unsupported 8-cation-layer Hf$_{0.5}$Zr$_{0.5}$O$_2$ (110) slab cleaved from the monoclinic P21/c phase, alternating Hf and Zr planes, 1 × (2 N substituted for 3 O) per 38 Å² cell on each surface; r²SCAN+rVV10 (remark: not checked against measurements); mean cation–anion bond length in cation layer 7 (numbered from the higher-vacuum-level side) 2.141 Å; mean cation–anion bond length in cation layer 8 (numbered from the higher-vacuum-level side) 2.053 Å